DFT results

| Crystal | Space group | Case | Method | Remark | Result | lab value |
|---|---|---|---|---|---|---|
| Si2GeO6 | C2 | +2.4% biaxial strain in the (001) plane, other dimensions held | DFT (PBEsol) | - | calculated E_g^dir 4.623 eV | - |
| CaInAs | P-62m | - | DFT (PBEsol) | - | total DOS at the Fermi energy 0.525 states/eV per atom | - |
| ordered Mg0.5Cd0.5Te | P3m1 | - | DFT (PBE) | doubtful | static dielectric constant κ 9.7 | - |
| CsCl-type PdIn | - | - | r2SCAN meta-GGA | - | unit-cell parameter a 3.272 Å; mass per unit volume 10.49 g cm⁻³; average nearest-neighbour interatomic distance 2.833 Å | a = 3.22 Å (CsCl type) |